Simulation summary

We ran r²SCAN+rVV10 on K2NaMgBr5 (space group Cmc21) and found that its formation energy is -1.83 eV/atom.
When ordered HfTe0.5Se1.5 (space group P-3m1) is calculated with r²SCAN+rVV10, the electron density of states mass is 0.34 m_e, the effective density of conduction states at 300 K is 5e+18 per cm³, the distance to the next conduction band is 0.21 eV, the hole mass is 0.27 m_e, the hole density of states mass is 0.80 m_e and the effective density of valence states at 300 K is 1.8e+19 per cm³.
When GaRh4Y5 (space group P4/mmm) is calculated with DFT (r2SCAN), the reflectance (450 nm) is 40 %, the reflectance (550 nm) is 42 %, the reflectance (633 nm) is 53 % and the reflectance (650 nm) is 55 %.
When chromium nitride (space group P-6m2) is calculated with DFT (r2SCAN), the interband ε2 (3 eV) is 16 and the interband ε2 (5 eV) is 10.